Simulation summary

CdKCsO2 in C2/m, monoclinic was studied in PBEsol, where its polycrystalline shear wave velocity equals 1.520 km s⁻¹ and its θD^el equals 180.2 K.
TiCrC2 in R3m was studied in HSE06, where its electronic DOS in a window of about ±0.2 eV centered on the Fermi energy equals 0.047 states/eV per atom.